{"compound": "rubidium lanthanum bismuth selenide Rb2LaBiSe4", "space_group": "P2/m", "method": "r²SCAN+rVV10", "a-axis hole mass m_h,a [m₀]": 0.40, "effective mass of holes in the b direction [m₀]": 3.0, "effective hole mass along the ab-plane normal [m₀]": 9.0}
{"compound": "Zn7(SO4)2(OH)10", "space_group": "P-1", "method": "DFT (r2SCAN)", "effective hole mass m_h parallel to [01−1] [m₀]": 1.1, "a-axis hole mass m_h,a [m₀]": 33}